r2SCAN on PBEsol geometries predicts that niobium atoms randomly occupying tungsten lattice sites in tungsten in Im-3m (25.0 per 100 lattice sites) has a density of states at the Fermi level of 0.39 states/(eV atom). PBEsol on rescaled r2SCAN geometries predicts that a substrate-free layer, 1.83 nm thick, parallel to the (001) plane of zirconium disilicide in Cmcm (10 atomic layers) has a density of states at the Fermi level of 0.290 states/(eV atom). r2SCAN meta-GGA gives a free-standing [110] nanowire (d = 1.36 nm) of ScAl in Pm-3m (36 atoms per repeat, as Al18Sc18) (remark: magnetic here, unlike the bulk, perhaps spuriously; functionals differ widely on its moments) a density of states at the Fermi level of 0.348 states/(eV atom). DFT (PBEsol) predicts that randomly placed Pt atoms on Cu sites in CuAl2 in I4/mcm (11.9 per 100 lattice sites, or 36% of the Cu sites) has a density of states at the Fermi level of 0.36 states/(eV atom). r2SCAN on PBEsol geometries gives anti-site disordering in trinickel aluminide in Pm-3m (long-range order parameter 0.74, where 1 is ordered and 0 random, begun with parallel moments) (remark: any ferromagnetism of this host is weak, and may not be real; this functional tends to overestimate metals' moments) a density of states at the Fermi level of 0.70 states/(eV atom) and an energy above the perfect crystal of 0.057 eV/atom. DFT (PBEsol) predicts that aluminum atoms randomly occupying zirconium lattice sites in Zr<sub>4</sub>Al<sub>3</sub> in P6/mmm (6.2 per 100 lattice sites, or 11% of the Zr sites) has a density of states at the Fermi level of 0.53 states/(eV atom). RPBE on rescaled r2SCAN geometries gives a free-standing [2-1-10] nanowire (d = 1.15 nm) of ditantalum nitride in P-3m1 (24 atoms per repeat, as Ta16N8) a density of states at the Fermi level of 0.677 states/(eV atom). PBEsol on rescaled r2SCAN geometries gives a free-standing [2-1-10] nanowire (d = 1.03 nm) of titanium in P6<sub>3</sub>/mmc (14 atoms per repeat) (remark: a lower magnetic state may have been missed) a density of states at the Fermi level of 1.61 states/(eV atom). PBEsol + non-self-consistent spin-orbit coupling on rescaled r2SCAN geometries predicts that a free-standing 1.14 nm thick (110) film of WSi2 in I4/mmm (5 atomic layers, with 5.6 Cl atoms/nm² adsorbed in an ordered layer on the top face) has a density of states at the Fermi level (per atom of the conductor) of 0.547 states/(eV atom). r2SCAN on PBEsol geometries predicts that molybdenum atoms randomly occupying silicon lattice sites in molybdenum disilicide in I4/mmm (3.2 per 100 lattice sites, or 5% of the Si sites, begun with parallel moments) (remark: this functional tends to overestimate metals' moments; relaxed without spin) has a density of states at the Fermi level of 0.20 states/(eV atom). r2SCAN meta-GGA predicts that a substrate-free layer, 1.81 nm thick, parallel to the (112) plane of niobium arsenide in I4<sub>1</sub>md (16 atomic layers, unlike faces with the top one Nb-terminated) (remark: magnetic here, unlike the bulk, perhaps spuriously; functionals differ widely on its moments; another spin state competes; the density wasn't fully converged) has a density of states at the Fermi level of 0.395 states/(eV atom). LDA on PBEsol geometries gives cobalt atoms randomly occupying aluminum lattice sites in aluminum in Fm-3m (2.9 per 100 lattice sites, begun with parallel moments) a density of states at the Fermi level of 0.40 states/(eV atom).